Simulation summary

With EAM (force field), we obtain for the (001) orthorhombic Zr2Pd2Au surface (space group Cmcm) (7.3 Å thick film) a surface energy per unit area of 1.4 J m-2.
With r2SCAN+D3(BJ)-ATM+SOC, we obtain for the (11-20) rhombohedral Y2BiTe surface (space group R-3m) (10.9 Å thick film) (remark: doubtful: it includes the strain energy of another functional's geometry) a surface energy per unit area of 1.0 J m-2.
Calculations on the (100) surface of La3IrAu (space group Cmcm) (8.3 Å film) with r2SCAN yield a surface energy per unit area of 1.0 J m-2.
With PBEsol, we obtain for the (110) tetragonal MgSc2Hf surface (space group P4/mmm) (4.5 Å thick film) a surface energy per unit area of 1.2 J m-2.